GeSb2Se2Te2 (R-3m), at 4 GPa
functional: revTPSS
density of states within about 0.2 eV of the Fermi energy: 0.440 states/eV per atom